DFT results

With a fit to the RPA's screening (on r2SCAN's bands), we obtain for AlO6Y3 in Cmc21, orthorhombic a range-separation parameter of the model dielectric function of 1.42 Å⁻¹.

Calculations on BaTe3 in P-421m with DFT-r2SCAN yield a mh* along the heaviest direction of 2.18 m_0, an energy separation between the highest and second-highest valence bands at the VBM k-point of 0.31 eV, a minimum splitting between the top two valence bands near the VBM of 0.00 eV and an abs(Ev↑ − Ev↓) of 0.00 eV.

With DFT-r2SCAN, we obtain for Hf3Pd4Si4 in Immm, orthorhombic a heat of formation of -0.85 eV atom⁻¹.

Calculations on the (010) surface of Hf2CuSi4 in Cmcm with DFT-r2SCAN yield an electron work function of 4.21 eV.

With r2SCAN+rVV10, we obtain for the (1-11) surface of TeSe3O in P1 a surface energy per unit area of 0.27 J/m^2.

With DFT-r2SCAN, we obtain for a (10-11)-oriented surface of CoFe7 in R-3m, rhombohedral an electron work function of 3.91 eV.

Calculations on CoFeSi in P-3m1, trigonal with DFT-r2SCAN yield a heat of formation of -0.35 eV atom⁻¹.

With DFT-r2SCAN, we obtain for a (130)-oriented surface of ordered Cd0.8Zn0.2Te in I-4, tetragonal a surface energy per unit area of 0.37 J/m^2.